Formula; Symmetry; System; Method; Remark; Surface energy [J m⁻²]; experimental value
orthorhombic RhPdAuIn2(113) surface; #38; -; r²SCAN+rVV10; -; 1.3; -
monoclinic MgZr2O5(001) surface; #15; -; r²SCAN; may be polar; 1.9; -
K15Ga7Al8O28(NH2)F3; P1; (011) surface; r²SCAN; perhaps lowered by a distortion; 0.9; -
trigonal Sm2TaC2N(11-23) surface; #164; -; r²SCAN; -; 1.4; -
triclinic Cs6Pb5GaBr18(100) surface; #2; -; r²SCAN+rVV10; -; 0.2; -
moissanite-6H (SiC); -; (11-20) slab; r²SCAN; -; 3.1; SiC (phase not stated): mean surface energy 2.8 J/m² (ceramic)
orthorhombic BaNb2O6(011) surface; #20; -; r²SCAN; -; 0.9; -
rhombohedral Hf5Ta2C6O2(0001) surface; #166; -; r²SCAN; -; 0.1; -
orthorhombic ErRh3Si2(101) surface; #74; different surface termination; r²SCAN; -; 1.9; -
tetragonal Zn2GeSiP4(110) surface; #82; -; r²SCAN+rVV10; -; 1.1; -
Ti6C2O; P42/mnm; (113) surface; r²SCAN; -; 2.5; -
monoclinic VReSi4(210) surface; #11; -; r²SCAN; -; 2.3; -
cubic Ti3GaN(110) surface; #221; -; r²SCAN; -; 2.1; -
Mn2FeAl; Pmma; (001) surface; r²SCAN; -; 1.7; -
triclinic In8Ga3AlAs12(101) surface; #1; -; r²SCAN; -; 0.6; -
rhombohedral SnGeSe2(21-34) surface; #160; -; r²SCAN+rVV10; -; 0.4; -
hexagonal Al3BC(10-10) surface; #185; -; r²SCAN; -; 2.0; -
tetragonal Be2SiO4(110) surface; #122; -; r²SCAN; -; 1.1; -
Y2ThGeON4; I4/mcm; (112) surface; r²SCAN; -; 1.5; -
cubic TiFeSb(110) surface; #216; -; r²SCAN; -; 1.5; -
orthorhombic LiBaAlAs2(102) surface; #70; -; r²SCAN; perhaps lowered by a distortion; 0.6; -
NiFeTh3N5; C2/m; (100) surface; r²SCAN+rVV10; -; 1.6; -
tetragonal MnFeAl2(111) surface; #139; -; r²SCAN; -; 1.9; -
V7Mn6Fe2; I4/mmm; (112) surface; r²SCAN; -; 2.4; -